Computed values

Compound & Symmetry & Theory & Result \\
\hline
tetragonal intermetallic Rh4Cu & I4/m & r2SCAN & cell parameter a 5.957 angstrom; c-axis lattice parameter 3.762 angstrom; mass density 11.82 g/cc; avg. NN distance rNN 2.648 angstrom; average bond length from Cu to its 12 closest atoms 2.661 angstrom \\
orthorhombic intermetallic Nb6Cu3Ag & Amm2 & r2SCAN & cell parameter a 4.690 angstrom; cell length b 4.689 angstrom; c-axis lattice parameter 14.71 angstrom; mass density 8.787 g/cc; avg. NN distance rNN 2.729 angstrom; smallest first-neighbour distance of silver 2.658 angstrom \\